compound  space group  case  functional  average nearest-neighbor distance [Å]  distance from phosphorus to the closest atom in its first coordination shell [Å]  largest P–ligand distance in the first coordination shell [Å]
monoclinic ordered GaP0.6As0.4  #5  -3% equibiaxial strain in (010), other strain components zero  r2SCAN meta-GGA  2.332  2.316  2.323